Simulation summary

- gaseous BMe(NH3), name: ammine(methyl)boron: binary-encounter-Bethe (BEB) theory on Hartree-Fock orbitals with an ωB97M-V threshold (remark: not checked against measurements) total electron ionization (EI) cross-section maximum 9.34 Å², electron energy at the ionization cross section maximum 63 eV
- gaseous Te(NH2)2, name: diamidotellurium: binary-encounter-Bethe (BEB) theory on Hartree-Fock orbitals with an ωB97M-V threshold (remark: not checked against measurements) total electron ionization (EI) cross-section maximum 10.1 Å², electron energy at the ionization cross section maximum 66 eV
- gaseous Ag(allyl), name: (allyl)silver: binary-encounter-Bethe (BEB) theory on Hartree-Fock orbitals with an ωB97M-V threshold (remark: not checked against measurements; Hartree-Fock's electronic state may differ from DFT's) total electron ionization (EI) cross-section maximum 13.1 Å², electron energy at the ionization cross section maximum 74 eV
- gaseous Si(OH)3(OEt), name: ethoxytrihydroxysilane: binary-encounter-Bethe (BEB) theory on Hartree-Fock orbitals with an ωB97M-V threshold (remark: not checked against measurements) total electron ionization (EI) cross-section maximum 13.9 Å², electron energy at the ionization cross section maximum 90 eV
- gaseous C2F5COF, name: pentafluoropropionyl fluoride: binary-encounter-Bethe (BEB) theory on Hartree-Fock orbitals with an ωB97M-V threshold total electron ionization (EI) cross-section maximum 10.3 Å²
- gaseous Ir(Me-amd)(CO)2, name: dicarbonyl(N,N'-dimethylacetamidinato)iridium: binary-encounter-Bethe (BEB) theory on Hartree-Fock orbitals with an ωB97M-V threshold (remark: not checked against measurements; Hartree-Fock's electronic state may differ from DFT's) total electron ionization (EI) cross-section maximum 24.5 Å², electron energy at the ionization cross section maximum 82 eV
- gaseous Cu(hfac)(vtms), name: (hexafluoroacetylacetonato)(vinyltrimethylsilane)copper: binary-encounter-Bethe (BEB) theory on Hartree-Fock orbitals with an ωB97M-V threshold (remark: not checked against measurements; its ionization threshold is unsure; Hartree-Fock's electronic state may differ from DFT's) total electron ionization (EI) cross-section maximum 32.1 Å², electron energy at the ionization cross section maximum 100 eV
- gaseous IrOCl2, name: dichlorooxoiridium: binary-encounter-Bethe (BEB) theory on Hartree-Fock orbitals with an ωB97M-V threshold (remark: not checked against measurements; its ionization threshold is unsure; Hartree-Fock's electronic state may differ from DFT's) total electron ionization (EI) cross-section maximum 11.4 Å², electron energy at the ionization cross section maximum 82 eV
- gaseous SnCl, name: tin monochloride: binary-encounter-Bethe (BEB) theory on Hartree-Fock orbitals with an ωB97M-V threshold total electron ionization (EI) cross-section maximum 8.03 Å²
- gaseous Ge(dmamp), name: (1-dimethylamino-2-methyl-2-propoxo)germanium: binary-encounter-Bethe (BEB) theory on Hartree-Fock orbitals with an ωB97M-V threshold (remark: not checked against measurements) total electron ionization (EI) cross-section maximum 22.7 Å², electron energy at the ionization cross section maximum 73 eV
- gaseous Co(SiCl3)(CO)2, name: dicarbonyl(trichlorosilyl)cobalt: binary-encounter-Bethe (BEB) theory on Hartree-Fock orbitals with an ωB97M-V threshold (remark: not checked against measurements; its ionization threshold is unsure; Hartree-Fock's electronic state may differ from DFT's; a ground state's spin is unsure) total electron ionization (EI) cross-section maximum 18.7 Å², electron energy at the ionization cross section maximum 86 eV
- gaseous MoF2Cl3, name: trichlorodifluoromolybdenum: binary-encounter-Bethe (BEB) theory on Hartree-Fock orbitals with an ωB97M-V threshold (remark: not checked against measurements; its ionization threshold is unsure; Hartree-Fock's electronic state may differ from DFT's) total electron ionization (EI) cross-section maximum 14.0 Å², electron energy at the ionization cross section maximum 83 eV
- gaseous GaHF2, name: difluorohydridogallium: binary-encounter-Bethe (BEB) theory on Hartree-Fock orbitals with an ωB97M-V threshold (remark: not checked against measurements) total electron ionization (EI) cross-section maximum 4.86 Å², electron energy at the ionization cross section maximum 114 eV
- gaseous SnCl2(NMe3), name: dichloro(trimethylamine)tin: binary-encounter-Bethe (BEB) theory on Hartree-Fock orbitals with an ωB97M-V threshold (remark: not checked against measurements) total electron ionization (EI) cross-section maximum 20.2 Å², electron energy at the ionization cross section maximum 70 eV
- gaseous ZrMe4, name: tetramethylzirconium: binary-encounter-Bethe (BEB) theory on Hartree-Fock orbitals with an ωB97M-V threshold (remark: not checked against measurements; Hartree-Fock's electronic state may differ from DFT's) total electron ionization (EI) cross-section maximum 17.7 Å², electron energy at the ionization cross section maximum 70 eV
- gaseous Se(SiMe3)Cl, name: chloro(trimethylsilyl)selenium: binary-encounter-Bethe (BEB) theory on Hartree-Fock orbitals with an ωB97M-V threshold (remark: not checked against measurements) total electron ionization (EI) cross-section maximum 18.9 Å², electron energy at the ionization cross section maximum 68 eV
- gaseous GeH2(NMe2)2, name: bis(dimethylamino)germane: binary-encounter-Bethe (BEB) theory on Hartree-Fock orbitals with an ωB97M-V threshold (remark: not checked against measurements) total electron ionization (EI) cross-section maximum 19.4 Å², electron energy at the ionization cross section maximum 74 eV
- gaseous W(CO)3(NH3), name: amminetricarbonyltungsten: binary-encounter-Bethe (BEB) theory on Hartree-Fock orbitals with an ωB97M-V threshold (remark: not checked against measurements; Hartree-Fock's electronic state may differ from DFT's) total electron ionization (EI) cross-section maximum 18.0 Å², electron energy at the ionization cross section maximum 78 eV
- gaseous [GaBr3]2, name: gallium tribromide dimer: binary-encounter-Bethe (BEB) theory on Hartree-Fock orbitals with an ωB97M-V threshold (remark: not checked against measurements) total electron ionization (EI) cross-section maximum 26.4 Å², electron energy at the ionization cross section maximum 66 eV
- gaseous CHF2CHF, name: 1,2,2-trifluoroethyl radical: binary-encounter-Bethe (BEB) theory on Hartree-Fock orbitals with an ωB97M-V threshold total electron ionization (EI) cross-section maximum 6.54 Å²
- gaseous Pd(allyl)(OH), name: (allyl)(hydroxo)palladium: binary-encounter-Bethe (BEB) theory on Hartree-Fock orbitals with an ωB97M-V threshold (remark: not checked against measurements; Hartree-Fock's electronic state may differ from DFT's) total electron ionization (EI) cross-section maximum 14.1 Å², electron energy at the ionization cross section maximum 84 eV
- gaseous Au(N2), name: (dinitrogen)gold: binary-encounter-Bethe (BEB) theory on Hartree-Fock orbitals with an ωB97M-V threshold (remark: not checked against measurements; Hartree-Fock's electronic state may differ from DFT's) total electron ionization (EI) cross-section maximum 8.81 Å², electron energy at the ionization cross section maximum 82 eV
- gaseous InH(OMe), name: hydrido(methoxo)indium: binary-encounter-Bethe (BEB) theory on Hartree-Fock orbitals with an ωB97M-V threshold (remark: not checked against measurements) total electron ionization (EI) cross-section maximum 8.94 Å², electron energy at the ionization cross section maximum 80 eV
- gaseous PdCl2, name: palladium dichloride: binary-encounter-Bethe (BEB) theory on Hartree-Fock orbitals with an ωB97M-V threshold (remark: not checked against measurements; Hartree-Fock's electronic state may differ from DFT's) total electron ionization (EI) cross-section maximum 10.3 Å², electron energy at the ionization cross section maximum 75 eV
- gaseous Sr(OH), name: hydroxostrontium: binary-encounter-Bethe (BEB) theory on Hartree-Fock orbitals with an ωB97M-V threshold (remark: not checked against measurements) total electron ionization (EI) cross-section maximum 7.40 Å², electron energy at the ionization cross section maximum 39 eV
- gaseous HNiPr2, name: diisopropylamine: binary-encounter-Bethe (BEB) theory on Hartree-Fock orbitals with an ωB97M-V threshold total electron ionization (EI) cross-section maximum 18.4 Å²
- gaseous SiOBr2, name: dibromooxosilicon: binary-encounter-Bethe (BEB) theory on Hartree-Fock orbitals with an ωB97M-V threshold (remark: not checked against measurements) total electron ionization (EI) cross-section maximum 10.9 Å², electron energy at the ionization cross section maximum 72 eV
- gaseous Sn(allyl)Me3, name: (allyl)trimethyltin: binary-encounter-Bethe (BEB) theory on Hartree-Fock orbitals with an ωB97M-V threshold (remark: not checked against measurements) total electron ionization (EI) cross-section maximum 20.3 Å², electron energy at the ionization cross section maximum 70 eV
- gaseous SrBr, name: strontium monobromide: binary-encounter-Bethe (BEB) theory on Hartree-Fock orbitals with an ωB97M-V threshold (remark: not checked against measurements) total electron ionization (EI) cross-section maximum 10.3 Å², electron energy at the ionization cross section maximum 40 eV
- gaseous SnMe3(OAc), name: (acetato)trimethyltin: binary-encounter-Bethe (BEB) theory on Hartree-Fock orbitals with an ωB97M-V threshold (remark: not checked against measurements) total electron ionization (EI) cross-section maximum 19.2 Å², electron energy at the ionization cross section maximum 78 eV
- gaseous Si2F6, name: hexafluorodisilane: binary-encounter-Bethe (BEB) theory on Hartree-Fock orbitals with an ωB97M-V threshold total electron ionization (EI) cross-section maximum 9.29 Å²
- gaseous SnBrI3, name: bromotriiodotin: binary-encounter-Bethe (BEB) theory on Hartree-Fock orbitals with an ωB97M-V threshold (remark: not checked against measurements) total electron ionization (EI) cross-section maximum 22.1 Å², electron energy at the ionization cross section maximum 56 eV